1. amorphous InGaZnO4 (cooled at 270 K/ps), O atom (bonded to 1 In, 1 Ga and 1 Zn; 3.18 Å from the defect) at an O vacancy (charge 0; the missing O was bonded to 3 In and 1 Ga; nearest metals In at 1.5 Å, In at 2.1 Å, In at 2.4 Å, Ga at 2.8 Å and In at 3.7 Å): HSE06 on r2SCAN geometries (remark: such values missed their lab check; a learned potential made the glass) quadrupole coupling C_Q of ¹⁷O 4.46 MHz
2. amorphous 5:1:6 indium-gallium-zinc oxide, O atom (bonded to 4 Zn; 3.90 Å from the defect) at an O vacancy (charge 0; the missing O was bonded to 1 In, 1 Ga and 2 Zn; nearest metals Ga at 1.5 Å, In at 2.0 Å, Zn at 2.1 Å, Zn at 2.8 Å and Zn at 2.9 Å): LAK on r2SCAN geometries (remark: such values missed their lab check; a learned potential made the glass) quadrupole coupling C_Q of ¹⁷O 1.94 MHz
3. amorphous In-Ga-Zn oxide (In:Ga:Zn = 2:1:1), O atom (bonded to 1 In, 1 Ga and 1 Zn; 2.46 Å from the defect) at an O vacancy holding two H (charge +2; as one H on metal and a hydroxyl; the missing O was bonded to 3 In and 1 Zn; nearest metals Zn at 1.8 Å, In at 2.1 Å, In at 2.4 Å, In at 2.4 Å and Ga at 3.8 Å): HSE06 on r2SCAN geometries (remark: such values missed their lab check; a learned potential made the glass) quadrupole coupling C_Q of ¹⁷O 5.39 MHz
4. amorphous In-Ga-Zn oxide (In:Ga:Zn = 1:1:2), O atom (bonded to 1 In and 3 Zn; 3.29 Å from the defect) at interstitial H (charge +1; as a hydroxyl; nearest metals In at 2.5 Å, In at 2.6 Å, Zn at 2.7 Å, In at 2.8 Å and Zn at 2.8 Å): LAK on r2SCAN geometries (remark: such values missed their lab check; a learned potential made the glass) quadrupole coupling C_Q of ¹⁷O 3.83 MHz